{"formula": "ZnC4O4·2H2O", "sg": "C2/c, #15", "xc": "r²SCAN", "electron occupation of the 3d subshell per zinc atom": 10, "normalized first moment of the occupied Zn 3d projected density of states about the VBM [eV]": -3.58, "electron occupation of the 1s subshell per hydrogen atom": 0.4, "normalized first moment of the occupied H 1s projected density of states about the VBM [eV]": -6.98, "electron occupation of the 2p subshell per carbon atom": 2.3, "normalized first moment of the occupied C 2p projected density of states about the VBM [eV]": -4.58}
{"formula": "Ca2AlMoO6", "sg": "P21/c, #14", "xc": "r2SCAN+U", "mean Bader effective charge Q_B of Ca [e]": 1.60, "mean Bader effective charge Q_B of Al [e]": 2.60, "mean Bader effective charge Q_B of Mo [e]": 2.64, "mean Bader effective charge Q_B of O [e]": -1.41}
{"formula": "YSc2HfN4", "sg": "P2/m", "xc": "r²SCAN", "density of states at the Fermi level [per eV per atom]": 0.15}
{"formula": "Ti4AsSe5", "sg": "C2/m, #12", "xc": "r²SCAN", "density of states at the Fermi level [per eV per atom]": 0.56}
{"formula": "SmAgS2", "sg": "P43212, #96", "xc": "r²SCAN", "mean atomic volume [Å³/atom]": 24.0}
{"formula": "C14H15Cl2NS", "sg": "P-1, #2", "xc": "r2SCAN+rVV10", "G-modulus [GPa]": 5.7, "Young's modulus of elasticity [GPa]": 14.8, "Poisson's ratio σ": 0.29, "D_calc [g cm⁻³]": 1.47, "bulk modulus of elasticity [GPa]": 11.4, "elastic anisotropy index Aᵁ": 0.67}
{"formula": "Sn3Bi2Sb6", "sg": "R-3m, #166", "xc": "r2SCAN+rVV10", "mean atomic volume [Å³/atom]": 30.7}
{"formula": "CsAg2AsO4", "sg": "I-42m, #121", "xc": "HSE", "calculated bandgap [eV]": 2.42}